PET-OMat-S (machine-learned potential) gives the potassium cadmium chloride K₂CdCl₄ [I4/mmm] (remark: without LO-TO splitting) an ω_max(Γ) of 233 1/cm.

PBE+D3 gives antifluorite Na₂O (at 5 gigapascals) (remark: doubtful) a hole effective mass (harmonic mean over directions) of 1.347 m_e.

r2SCAN predicts that rock-salt ZrC [Fm-3m] (-1.5% (001) biaxial strain) has a bulk resistivity at room temperature of 16.5 μΩ-cm. Measurements on unstrained ZrC (cubic, Fm-3m) find a resistivity of 43 μΩ cm.

r2SCAN gives PtSnO2 [R-3m] (on the lattice of PtCoO2) a DOS near EF (about ±0.2 eV) of 0.348 states/eV per atom and a mean carrier speed at the Fermi energy of 4.829 10⁵ m/s.